Simulation summary

Na2GeIrO6 [R3] / DFT-r2SCAN / calculated smallest direct gap: 0.61 eV
orthorhombic Fe2F7 [Imma] / DFT-PBE / calculated smallest direct gap: 0.70 eV